First-principles data

formula & space group & theory & average Hf Bader charge [e] & average Ti Bader charge [e] & average Ni Bader charge [e] & average Pd Bader charge [e] & average As Bader charge [e] \\
\hline
Pd2Ni2TiHf2As4 & Pm & r2SCAN & 1.69 & 1.45 & -0.16 & -0.48 & -0.89 \\